Simulation summary

1. PdGaS3 (space group P2/m): r²SCAN+rVV10 volume 20.8 Å³ per atom